Formula; Symmetry; Method; Result
Cl3HPu2; C2/m; r2SCAN meta-GGA; "nearest-neighbour bond length d(Pu–H) 2.39 Å; nearest-neighbour bond length d(Pu–Cl) 2.80 Å"
sodium copper iron oxide (Na4Cu3FeO8); R-3m; r2SCAN+U; hole eff. mass (ab plane) 2.3 m0